Simulation summary

According to DFT-r2SCAN, tin at the niobium position in Cs2AgNbSe4 (space group Fddd) (1 of 4 replaced) has a total spin magnetic moment of the cell of 1 μ_B and a maximum local spin moment of 0.099 μ_B. At the DFT-HSE06 level, gallium at the zinc position in K4ZnSb2 (space group R-3m) (1 of 4 replaced) shows a total spin magnetic moment of the cell of 1 μ_B and a maximum local spin moment of 0.034 μ_B. According to MS0, gold at the platinum position in TiCoPtAl (space group R3m) (1 of 8 replaced) (remark: doubtful) has a total spin magnetic moment of the cell of 0.432 μ_B and a maximum local spin moment of 1.655 μ_B. At the MS-B86bl level, a neutral Ba vacancy (site 2 of 2) in Ba3Ti2SnO9 (space group P-3m1) (30-atom cell) shows a total spin magnetic moment of the cell of 1.999 μ_B and a maximum local spin moment of 0.484 μ_B. According to DFT-PBEsol, the neutral fluorine vacancy (site 1 of 3) in CsY2F7 (space group Cmmm) (simulation box of 40 atoms) has a total spin magnetic moment of the cell of 1 μ_B and a maximum local spin moment of 0.053 μ_B. According to DFT (LDA), As substituting for Si (site 2 of 4) in SnSi2 (space group P2/m) (1 in 16) (remark: doubtful) has a total spin magnetic moment of the cell of 0.001 μ_B and a maximum local spin moment of 0.000 μ_B. At the DFT-PBEsol level, Br substituting for Se in a sheet of NiSe2 (3.12% Br) (remark: doubtful) shows a total spin magnetic moment of the cell of 0.500 μ_B and a maximum local spin moment of 0.087 μ_B. According to OFR2, platinum at the zinc position in chalcopyrite ZnSiP2 (space group I-42d) (with 25% platinum) (remark: doubtful) has a total spin magnetic moment of the cell of 0.001 μ_B. According to LDA+U, the neutral zinc vacancy (site 2 of 3) in Mg3CdZn3O7 (space group Cm) (simulation box of 28 atoms) has a total spin magnetic moment of the cell of 1.999 μ_B and a maximum local spin moment of 0.404 μ_B. At the DFT-r2SCAN level, Ni substituting for Al (site 1 of 2) in SrAl4O7 (space group C2/c) (1 in 8) shows a total spin magnetic moment of the cell of 3 μ_B and a maximum local spin moment of 1.969 μ_B. According to MVS, arsenic at the cobalt position (6-fold site) in Ti4Co7Ge6 (space group Im-3m) (1 of 14 replaced) (remark: doubtful) has a total spin magnetic moment of the cell of 14.64 μ_B. According to rVV10, a neutral I vacancy (site 2 of 2) in Sn3Br2I4 (space group P-3m1) (36-atom cell) (remark: doubtful: the moment doesn't fit the electron count, so bands are partly filled on this k-mesh) has a total spin magnetic moment of the cell of 0.556 μ_B and a maximum local spin moment of 0.070 μ_B. At the DFT-PBEsol level, the neutral zinc vacancy in BeZnTe2 (space group P-4m2) (simulation box of 32 atoms) (remark: doubtful: the moment doesn't fit the electron count, so bands are partly filled on this k-mesh) shows a total spin magnetic moment of the cell of 0.889 μ_B and a maximum local spin moment of 0.074 μ_B. According to AM05, phosphorus at the antimony position (site 1 of 3) in Ca2TiPd3Sb4 (space group C222) (1 of 12 replaced) (remark: doubtful) has a total spin magnetic moment of the cell of 0.033 μ_B and a maximum local spin moment of 0.010 μ_B. At the DFT-PBEsol level, Sr substituting for Gd in Gd2Ti2O7 (space group Fd-3m) (1 in 8) shows a total spin magnetic moment of the cell of 48 μ_B and a maximum local spin moment of 6.818 μ_B. At the N12 level, bromine at the chlorine position in RbRuCl6 (space group R-3m) (1 of 24 replaced) shows a total spin magnetic moment of the cell of 0.000 μ_B and a maximum local spin moment of 1.796 μ_B.